Compound	Space group	Theory	Remark	Formation energy [eV/atom]
ordered In0.2Sc0.8N	R-3m	LDA	doubtful: it includes the strain energy of another functional's geometry	-1.83
Co6PtNi5	Immm	r²SCAN	-	-0.05
HfMoS2Te2	P3m1	LDA	doubtful: it includes the strain energy of another functional's geometry	-0.78
Ni5InP	P4/mmm	OFR2	-	-0.34